Compound  Symmetry  Case  Functional  Remark  Result
Ag32OsO2(N2SO2)7N2  P1, No. 1  -  r²SCANh  the magnetic order is undecided  largest atomic moment 0.61 μB; magnetisation 0.02 T
ordered BeGe0.5Si0.5P2  I-4, No. 82  -  r2SCAN  -  elongation of the equilibrium shape 1.08; flatness of the equilibrium shape 1; share of the equilibrium shape on its main form of face 39 %; mean surface energy of the equilibrium shape 1.23 J/m²; formation energy of a 5 nm particle -0.229 eV per atom; sphericity of the equilibrium shape 0.96
HfAuAl  F-43m  (100) surface  r2SCAN  -  surface energy 2.05 J/m2
Lu8Nb8O31  P1, No. 1  -  r2SCAN  -  magnetic moment 0.00 μB/atom